L10 TiGa in P4/mmm by isotropic Eliashberg theory in PBEsol -> isotropic Eliashberg Tc 0.1 K
Zr2H in Pn-3m by isotropic Eliashberg theory in PBEsol -> isotropic Eliashberg Tc 3.7 K
Ti2TaIn in P4/mmm by isotropic Eliashberg theory in PBEsol -> isotropic Eliashberg Tc 1.6 K
LuTe3 in Cmcm by isotropic Eliashberg theory in PBEsol -> isotropic Eliashberg Tc 0.0 K